DFT results

Calculations on MgTi2Ga in I-4m2 with MACE-MPA-0 (machine-learned potential) yield a shear modulus (VRH average) of 35.16 GPa, a Hill Young's modulus EH of 93.79 GPa, an elastic stiffness constant C11 of 116.7 GPa, an elastic stiffness constant C12 of 107.0 GPa, an elastic stiffness constant C13 of 60.26 GPa and an elastic stiffness constant C33 of 157.8 GPa.
Calculations on Ba10N4SeS3 in P1, triclinic with PET-OMAD-S (machine-learned potential) yield a shear modulus (VRH average) of 14.43 GPa, a Hill Young's modulus EH of 38.03 GPa, a Poisson's ratio (Voigt–Reuss–Hill average) of 0.318, a longitudinal wave velocity of the polycrystalline aggregate of 3.310 km s⁻¹, a polycrystalline transverse sound velocity of 1.712 km s⁻¹ and a Debye characteristic temperature from elastic data of 183.5 K.